Calculated properties

Task: estimate the r2SCAN+rVV10 result for a regular Ga-O bond near the interface of amorphous SiO2 on β-Ga2O3(-201) (0.0 Å into the β-Ga2O3 from interface 1, total charge 0, reaction: Ga-O + HF → Ga-F + H-O) (remark: one path at one site in one model; a route with other bond changes is lower; may include a change elsewhere in the stack; not checked against measurements).
Answer: energy of the transition state with respect to the neutral site plus free HF 0.94 eV

Task: estimate the r2SCAN+rVV10//rev-vdW-DF2 result for Al(CH<sub>3</sub>)<sub>3</sub>Cl* → Al(CH<sub>3</sub>)<sub>2</sub>Cl* + CH<sub>3</sub>* on the Al/Cu-terminated θ-CuAl<sub>2</sub>(101) surface (remark: the same calculation in rev-vdW-DF2 missed its lab check).
Answer: activation energy from the adsorbed reactant 0.20 eV

Task: estimate the HSE06-D3(BJ)//r2SCAN+rVV10 result for the etch step *Ga + *OH + HCl(g) + H2O(g) → *Ga-Cl + H2O(g) + H2O(g) (HCl turning OH into H2O, with H2O as the proton's relay) on GaN(0001), with OH on three in four of the top Ga atoms and H2O on the rest (1.05 nm² cell) (remark: not checked against measurements; a barrierless path may exist; a higher saddle may lie on the way; the polar slab has an unscreened field; the saddle may be that of another motion; the surface is metastable, as it has a lower form).
Answer: effective activation energy E<sub>a</sub>,eff (largest uphill climb from any state to a later one, desorption included) 0.92 eV

Q: What does RPBE//rev-vdW-DF2 give for Ni(cyclo[CCHCHCHCH])(NO) adsorbed at NiAl(100) terminated by Al (remark: the same calculation in rev-vdW-DF2 missed its lab check; an adsorbate's ring lies on the surface, and has nearly left its metal; some starts fell apart, so it may be short-lived)?
A: The formation energy referenced to solid Ni and gas-phase CH<sub>4</sub>, NH<sub>3</sub>, H<sub>2</sub>O and H<sub>2</sub> is 7.61 eV.

Q: What does HSE06 give for a normal Ge-Ge bond with added hydrogen near the Ge(001)/GeO<sub>2</sub> interface in model 2 (0.0 angstroms inside the germanium from interface 1) (remark: one site in one model)?
A: The net spin polarization N↑ − N↓ in charge state 0 is 1 μ_B, the shortest bond distance from the H atom, to a neighbouring Ge, charge state 0 is 1.653 angstrom, the Q(H) from IAO analysis, charge state 0 is -0.11 e and the Hirshfeld spin population of the most spin-polarized atom, Ge, charge state 0 is 0.23 μ_B.

Task: estimate the r2SCAN result for Si-site Mo at the commensurate tetragonal WSi<sub>2</sub>(110)/TiN(111) heterointerface, Ti-terminated on the TiN side (most stable solute position, Γ = 1/0.71 atoms/nm², 4:9 interface supercell, twisted by 0.2°, TiN lattice strained 1.2% and 0.4%) (remark: an idealized interface, with no sites tried inside the TiN).
Answer: Voronoi volume of the Mo solute 14.7 Å3

Task: estimate the LAK on r2SCAN geometries result for an O atom (bonded to 1 Ga and 2 Zn; 2.79 Å from the defect) at interstitial H (charge -1; as a hydroxyl; nearest metals Ga at 2.4 Å, Zn at 2.4 Å, Zn at 2.8 Å, Zn at 3.0 Å and Zn at 3.1 Å) in amorphous Ga-Zn mixed oxide with a molar Ga-to-Zn ratio of 1:5 (remark: such values missed their lab check; a learned potential made the glass; metals trap two of the electrons, and in HSE06 such forms are almost never as stable as charge +1; includes a lasting rearrangement of the glass).
Answer: electric quadrupole coupling constant C_Q of the O-17 nucleus 5.00 MHz

Task: estimate the r2SCAN result for In on Hf's site next to S on O's site in monoclinic HfO2 [P21/c] (charge -1, on the O site with 3 Hf at 2.04 to 2.14 Å, atom: S with 1 In at 2.32 Å, 4 Hf at 2.41 to 3.10 Å and 6 O at 2.71 to 2.93 Å, part of the defect).
Answer: ground-state Bader charge of S -1.05 e

Task: estimate the G0W0@ωB97X-D3(BJ)//ωB97X-D3(BJ) result for gaseous Zn(MeCp) (name: (methylcyclopentadienyl)zinc) (remark: not checked against measurements).
Answer: ionisation energy of occupied level 7, counted from the highest, degenerate levels grouped 13.4 eV, ionisation energy of occupied level 8, counted from the highest, degenerate levels grouped 14.6 eV, ionisation energy of occupied level 9, counted from the highest, degenerate levels grouped 14.6 eV, ionisation energy of occupied level 10, counted from the highest, degenerate levels grouped 14.6 eV, ionisation energy of occupied level 11, counted from the highest, degenerate levels grouped 16.2 eV and ionisation energy of occupied level 12, counted from the highest, degenerate levels grouped 16.6 eV

Task: estimate the r2SCAN result for Al-site Fe (FeAl) in Al1 C1 Ti2 [P6<sub>3</sub>/mmc] (remark: not checked against measurements).
Answer: dissolution energy of Fe with elemental bulk Fe and Al as reference states 1.95 eV

Q: What does optB86b-vdW on r2SCAN geometries give for dissolved Sn in titanium nitride [Fm-3m] (element-rich limits at μ<sub>i</sub> = μ<sub>i</sub>(pure element) or where a vacancy formation energy reaches zero, other compounds neglected) (remark: the same calculation in r2SCAN missed its lab check)?
A: The equilibrium activation energy for diffusion by the N vacancy mechanism, relative to its most stable site (Ti-rich limit) is 5.18 eV and the equilibrium E<sub>a</sub> for N-vacancy-assisted diffusion from the ground-state site, N-rich is 12.73 eV.

Q: What does HSE06 give for interstitial oxygen near the interface between amorphous Al<sub>2</sub>O<sub>3</sub> and the underlying amorphous InGaZnO<sub>4</sub> (depth of 4.4 Å in amorphous InGaZnO<sub>4</sub> from interface 1, 2 O neighbor(s) in charge state +2, 2 Ga and 1 Zn neighbor(s) in charge state -2, E<sub>F</sub> = E<sub>VBM</sub> of a-InGaZnO<sub>4</sub>, referenced to molecular O<sub>2</sub>) (remark: one site in one model; the defect moves or rebonds away from this site; not converged with the cell's size; not checked against measurements)?
A: The ΔE<sub>f</sub>, charge state -1 is 2.60 eV.